Task: estimate the transition-state theory on ωB97M-V//r2SCAN+rVV10 result for the reaction Ru(cymene)(chd) → Ru(cymene)* + chd (with further changes of bonds; Ru(cymene)(chd) = (1,3-cyclohexadiene)(p-cymene)ruthenium) on a-SiO2 (4.1 OH/nm²) (surface cell area 1.45 nm², p = 10 Pa) (remark: r2SCAN+rVV10 missed its lab check on sticking probabilities; a lower path may exist; one patch of a glass that a learned potential made; other bonds change too; the adsorbed product is no minimum; the products lie above the transition state; the saddle may be that of another motion; the slab has a lower form; with estimated vibrations).
Answer: log10(r_net / s⁻¹) per site at 150 °C, competing reactions neglected -12.1, log10(r_net / s⁻¹) per site at 250 °C, competing reactions neglected -10.0, log10(r_net / s⁻¹) per site at 350 °C, competing reactions neglected -8.9 and log10(r_net / s⁻¹) per site at 450 °C, competing reactions neglected -8.1